Calculated properties

r2SCAN-D4//ωB97X-D3(BJ) predicts that the gas-phase dissociative electron attachment e⁻ + AlMe(dmae) → Al(dmae) + CH3⁻ (dmae: 2-dimethylaminoethoxo) (remark: not checked against measurements) has a 0 K thermochemical threshold energy of 2.04 eV. ωB97M-V//ωB97X-D3(BJ) predicts that the gas-phase dissociative ionization e⁻ + nPrCOOH → CH3CH2CH2CO2⁺ (as loosely held pieces) + H + 2 e⁻ (parent molecule: butyric acid) has a 0 K thermochemical threshold energy of 10.86 eV. CCSD(T)//ωB97X-D3(BJ) gives the gas-phase electron-impact dissociative ionization CF3Cl + e⁻ → Cl⁺ + CF3 + 2e⁻ a 0 K thermochemical threshold energy of 16.58 eV. PBE0-D3(BJ)//ωB97X-D3(BJ) predicts that the gas-phase DI channel e⁻ + SiClBr → 2e⁻ + SiCl⁺ + Br (remark: not checked against measurements) has a 0 K thermochemical threshold energy of 11.18 eV.